Task: estimate the PBEsol result for Ta₂NbMoCo₂ (space group #42).
Answer: computed Eg 0.00 eV